DFT-PBE predicts that Fe3Al3Se4O4 in R3m (at the lattice parameters of Fe3Al3S4O4) has an average nearest-neighbor distance ⟨dNN⟩ of 2.055 Å and an average distance from the Se site to its 4 nearest neighbors of 2.404 Å.